DFT results

Calculations on Ir3La [R-3m] (r2SCAN structure) with LAK + Boltzmann transport with a constant mean free path (remark: the same calculation in r2SCAN missed its lab check) yield a single-band carrier concentration at 295 K from the absolute value of the mean RH of 3.35 ×10²² cm⁻³ and a Hall mobility per nm of mean free path at 295 K of 1.07 cm2/V·s.